Simulation summary

Mo in an interstitial position in stibnite antimony trisulfide was studied in r2SCAN+rVV10 (remark: this charge state isn't settled), where its Bader charge of the Mo atom (defect charge -4) equals 0.88 e. The reaction Al-O + HBr → Al-Br + H-O of one molecule with one Al-O bond in amorphous Al2SiO5 (at one 2.09 Å bond picked for a low transition state, with the attacked Al bonded to 5 O, and the leaving O to 1 Si and 2 Al at angles of 92° and 132° to the bond) was studied in PBE0-D3(BJ) on r2SCAN+rVV10 geometries (remark: a learned potential made the glass), where its calculated gap of the cell at Γ (before the molecule comes) equals 6.62 eV, its calculated gap of the cell at Γ (with the molecule beside it, before it reacts) equals 6.34 eV, its calculated gap of the cell at Γ (at the transition state) equals 6.57 eV and its calculated gap of the cell at Γ (in the product) equals 5.83 eV. Within optB88-vdW//rev-vdW-DF2, NH₂NH* on PhEt-covered Mo(321) (1.2 PhEt nm⁻²) (1.67 nm² cell, PhEt: ethylbenzene) (remark: the same calculation in rev-vdW-DF2 missed its lab check on clean surfaces) is found to have a formation energy (against NH3(g) and H2(g)) of -0.28 eV. An In atom (neighbours O at 2.05, 2.16, 2.22 and 2.44 Å; nearest metal In at 3.11 Å; 1.83 Å from the defect) with the most spin in its sphere at an O vacancy with one H 2.4 Å away (charge 0; as H on metal; the missing O was bonded to 1 In and 2 Ga; the metals nearest to the vacant site are In at 1.8 Å, In at 2.4 Å, Ga at 2.6 Å, Zn at 3.0 Å and Ga at 3.5 Å) in amorphous In-Ga-Zn oxide (In:Ga:Zn = 2:1:1) was studied in LAK on r2SCAN geometries (remark: not checked against measurements; a learned potential made the glass; the isotropic part lacks core polarization; this form is never the stable one in HSE06), where its isotropic ¹¹⁵In hyperfine coupling equals 5834 MHz, its principal ¹¹⁵In hyperfine value (smallest in size) equals 5719 MHz, its principal ¹¹⁵In hyperfine value (middle in size) equals 5731 MHz and its principal ¹¹⁵In hyperfine value (largest in size) equals 6051 MHz. Within DFT (r2SCAN), rhodium silicide (P2₁3, #198) (B20 structure, loaded in tension along [111] under uniaxial stress) is found to have a volume change (at 15% tensile strain) of 6.2 %, a volume change (at 17.5% tensile strain) of 7.2 %, a volume change (at 20% tensile strain) of 7.7 %, a volume change (at 22.5% tensile strain) of 8.1 % and a volume change (at 25% tensile strain) of 8.4 %. Within RPBE on rescaled r2SCAN geometries, interstitial P in PtAl2 (Fm-3m) (most stable site, P takes a site of Pt and pushes that atom out, P next to 8 Al, host Pt displaced off the lattice sites, P taken from PH3 with release of H2) (remark: not checked against measurements; the lowest interstitial has a host atom off its site, which may take a high barrier to reach; in the undisturbed crystal it would dissolve less, bind to vacancies much more strongly and perhaps move faster) is found to have a solution energy (without zero-point energy) of 0.33 eV and a solution energy (with zero-point energy from r2SCAN) of 0.14 eV. Within hybrid DFT (HSE06), Rh in an interstitial position in α-alumina (charge +2, spin 1/2, about Ci symmetry, nucleus: O with 4 Al at 1.90 to 2.10 Å and 1 Rh at 2.01 Å, 2.01 Å from the atom with the most spin, mean of 4 alike) is found to have an isotropic ¹⁷O hyperfine coupling a of -10.2 MHz, an axial ¹⁷O hyperfine coupling b (A∥ = a + 2b) of -2.81 MHz, a quadrupole coupling eQVzz/h of ¹⁷O of -3.33 MHz, a field-gradient asymmetry η of 0.77, a net spin on the atom (in its Voronoi cell) of 0.010 electrons and a net s spin on the atom (in its PAW sphere) of 0.001 electrons. gaseous YCp2(SH) (name: bis(cyclopentadienyl)(sulfanyl)yttrium) was studied in binary-encounter-Bethe (BEB) theory on Hartree-Fock orbitals with an ωB97M-V threshold (remark: not checked against measurements), where its peak total electron-impact ionization cross section equals 29.5 Å² and its electron energy at the peak of the ionization cross section equals 70 eV.